Computed values

When the (11-20) surface of TiMoC (space group P3m1) (6.0 Å film) is calculated with DFT-PBEsol, the workfunction is 3.58 eV.
We ran DFT (LDA) on a neutral Bi-on-Se antisite (site 2 of 4) in a sheet of BiSb3Se4Te2 (20-atom cell) (remark: doubtful) and found that its workfunction is 5.12 eV.
We ran DFT-PBE on the Pt3In2 (0001) surface (space group P63/mmc) (20.6 Å thick film) and found that its workfunction is 4.83 eV.
We ran DFT-PBEsol on a free-standing 2D crystal of Hf2SeSTe2 (remark: doubtful) and found that its workfunction is 4.83 eV.
We ran DFT-PBEsol on the FeNiSe2 (11-20) surface (space group P-3m1) (5.4 Å thick film) (remark: doubtful) and found that its workfunction is 4.89 eV.
We ran DFT-PBE on the FeTeSe (100) surface (space group Pmn21) (3.8 Å thick film) (remark: doubtful) and found that its workfunction is 4.75 eV.
We ran DFT (r2SCAN) on a free-standing 2D crystal of Cu2STe (space group P4mm) (1L) (remark: doubtful) and found that its workfunction is 6.32 eV.
We ran DFT-PBE on a neutral missing Se atom (site 2 of 2) in a sheet of Hf3S4Se2 (27-atom host supercell) (remark: doubtful) and found that its workfunction is 4.82 eV.